First-principles data

When a lone Re adatom on F/Si(111) with every first-layer Si atom bearing one F is calculated with r2SCAN+rVV10 (remark: the adatom is metastable, as it's lower once it enters or rearranges the surface; an idealized termination), the distance to the nearest Si atom (at its lowest site) is 2.29 Å, the height above the clean surface's outermost atom (at its lowest site) is -1.25 Å, the Bader charge (at its lowest site) is -0.74 e and the magnitude of its Hirshfeld spin moment (at its lowest site) is 0.63 μB.